Calculated properties

Within r²SCAN+U, CrWO3 (space group P21/c, #14) is found to have an E(VB) − E(VB−1) in the spin channel of the valence-band maximum of 0.00 eV.
Within r²SCAN+rVV10, CuAs2Cl (space group R3m, #160) is found to have an absolute value of eQV_zz/h at the chlorine nucleus of 3.07 MHz and a highest pure quadrupole resonance frequency of chlorine of 1.53 MHz.
EuAg2InS4 (space group I-42m) was studied in r²SCAN, where its density of states at the Fermi level equals 0.78 per eV per atom.
Within r²SCAN, Ta4AlC2S (space group P-6m2, #187) is found to have an interband part of Im ε(ω) at a photon energy of 3 eV of 15 and an interband part of Im ε(ω) at a photon energy of 5 eV of 10.
Within r²SCAN, MgMnCu4Al2 (space group P4/mmm, #123) is found to have a distance between the nearest copper and aluminum atoms of 2.56 angstrom, a distance between the nearest manganese and copper atoms of 2.56 angstrom and a distance between the nearest magnesium and copper atoms of 2.62 angstrom.
Within r²SCAN, Ca2NiZn (space group Amm2, #38) is found to have a ρ × λ (worst axis) of 23.8 ×10⁻¹⁶ Ω m².
CuMn2V3(PO4)6 (space group P1, #1) was studied in r²SCAN+U, where its distance between the nearest phosphorus and oxygen atoms equals 1.48 angstrom, its distance between the nearest vanadium and oxygen atoms equals 1.81 angstrom, its distance between the nearest copper and oxygen atoms equals 1.89 angstrom and its distance between the nearest manganese and oxygen atoms equals 2.10 angstrom.
Fe2PdPt6 (space group C2/m, #12) was studied in r²SCAN, where its average net Bader charge per Fe atom equals 0.99 e, its average net Bader charge per Pd atom equals -0.07 e and its average net Bader charge per Pt atom equals -0.32 e.
Within HSE, clinohedrite (CaZnSiO4·H2O) is found to have a calculated bandgap of 5.61 eV.
AuNp(PO4)2 (space group P-1, #2) was studied in r²SCAN, where its effective mass of conduction electrons along a direction inclined 12° to the reciprocal lattice vector a* equals 6.2 mₑ and its effective electron mass along a direction 10° from [010] equals 11 mₑ.
PdSO4 (space group Cc) was studied in HSE, where its calculated bandgap equals 3.04 eV.
Within r²SCAN, Zr3TaV8 (space group R3m, #160) is found to have a total magnetic moment per atom of 0.23 Bohr magnetons per atom.
Ba2Pd6CuGe (space group C2/m, #12) was studied in r²SCAN, where its plasma frequency equals 3.26 eV, its root-mean-square Fermi velocity equals 5.23 ×10⁵ m/s, its resistivity–mean free path product (ρλ) equals 24.9 ×10⁻¹⁶ Ω m², its minimum plasma frequency equals 2.88 eV, its largest principal value of ωp equals 3.64 eV and its ρλ product along the best axis equals 19.9 ×10⁻¹⁶ Ω m².
Within r²SCAN, alpha′-Ag3In (space group Pm-3m) is found to have a real relative permittivity (n² − k²) at 633 nm of -21 and an ε2 at 633 nm of 8.2.
Within HSE, KNa2NiO2 (space group I4/mmm) is found to have a calculated minimum direct band gap of 3.00 eV.
RbKZrO3 (space group C2/c, #15) was studied in r²SCAN, where its effective mass of holes at an angle of 9° to [10−1] equals 1.6 mₑ and its effective mass of holes at an angle of 4° to [101] equals 6.0 mₑ.
RbCrSbCl6 (space group C2, #5) was studied in r²SCAN+U+rVV10, where its total magnetic moment per atom equals 0.00 Bohr magnetons per atom.
delta-GeS2 (space group I41/acd, #142) was studied in r²SCAN+rVV10 shifted to the HSE06 gap, where its direct absorption edge (α = 1 μm⁻¹) equals 3.59 eV, its calculated optical absorption onset relative to Eg equals 0.24 eV, its direct absorption edge (α = 10 μm⁻¹) equals 3.93 eV, its α_direct at λ = 589 nm equals 0.00 per μm and its photovoltaic efficiency limit of a 0.5 μm film from direct optical transitions equals 0.9 %.
Within r²SCAN, Sc4Ni2RhAu (space group R-3m) is found to have a per-atom electron population of the occupied Au(5d) states of 9.5 and a gold 5d band centre (filled states only, Fermi level at zero) of -5.57 eV.
Within r²SCAN, YTi2Sn (space group Cmcm, #63) is found to have a total magnetic moment per atom of 0.09 Bohr magnetons per atom.
YNiPt2 (space group P4/mmm, #123) was studied in r²SCAN, where its site-resolved magnetic moment (Y) equals -0.04 μ_B, its site-resolved magnetic moment (Ni) equals 0.52 μ_B and its site-resolved magnetic moment (Pt) equals 0.07 μ_B.
La3ScGa2 (space group Ibam, #72) was studied in r²SCAN, where its plasma frequency equals 2.18 eV, its root-mean-square Fermi velocity equals 2.96 ×10⁵ m/s, its resistivity–mean free path product (ρλ) equals 33.7 ×10⁻¹⁶ Ω m², its minimum plasma frequency equals 1.93 eV, its largest principal value of ωp equals 2.45 eV and its ρλ product along the best axis equals 27.8 ×10⁻¹⁶ Ω m².
YAcGeO5 (space group C2/c, #15) was studied in r²SCAN, where its me* (DOS) equals 0.39 mₑ, its 300 K effective density of conduction-band states NC equals 6.2e+18 per cm³, its spacing of the two lowest CBs equals 1.38 eV, its hole effective mass mp* equals 2.0 mₑ, its valence band DOS mass equals 6.9 mₑ and its effective DOS Nv (T = 300 K) equals 4.6e+20 per cm³.
Within r²SCAN+rVV10, PtVTe4 (space group P2/m, #10) is found to have a plasma frequency of 2.75 eV, a root-mean-square Fermi velocity of 4.43 ×10⁵ m/s, a resistivity–mean free path product (ρλ) of 31.1 ×10⁻¹⁶ Ω m², a minimum plasma frequency of 1.87 eV, a largest principal value of ωp of 3.18 eV and a ρλ product along the best axis of 23.2 ×10⁻¹⁶ Ω m².